DFT results

1. a shorted capacitor of polar (Pca21) ZrO2 (111) between W(111) electrodes, 6 cation planes thick, bcc W strained to fit the film, abrupt single-domain model, polarization counted from cubic fluorite, planes counted from the interface that the polarization points away from: r²SCAN+rVV10 (remark: not checked against measurements; the electrode is strained by up to 7.2%) out-of-plane polar offset Δz(cation–anion) at cation plane 1 0.20 Å, out-of-plane polar offset Δz(cation–anion) at cation plane 2 0.18 Å, out-of-plane polar offset Δz(cation–anion) at cation plane 3 0.18 Å, out-of-plane polar offset Δz(cation–anion) at cation plane 4 0.18 Å, out-of-plane polar offset Δz(cation–anion) at cation plane 5 0.19 Å, out-of-plane polar offset Δz(cation–anion) at cation plane 6 0.25 Å
2. tetragonal (P4mm) BaTiO<sub>3</sub>(001) sandwiched between short-circuited Pd(001) electrodes, 16 cation planes thick, ending in TiO2 below and BaO above, fcc Pd strained to fit the film, abrupt single-domain model, polarized toward the top interface, reached by spontaneous reversal from the opposite polarity, planes counted from the interface that the polarization points away from: r²SCAN+rVV10 (remark: not checked against measurements) out-of-plane polar offset Δz(cation–anion) at cation plane 1 0.11 Å, out-of-plane polar offset Δz(cation–anion) at cation plane 2 0.12 Å, out-of-plane polar offset Δz(cation–anion) at cation plane 3 0.15 Å, out-of-plane polar offset Δz(cation–anion) at cation plane 4 0.13 Å, out-of-plane polar offset Δz(cation–anion) at cation plane 5 0.15 Å, out-of-plane polar offset Δz(cation–anion) at cation plane 6 0.13 Å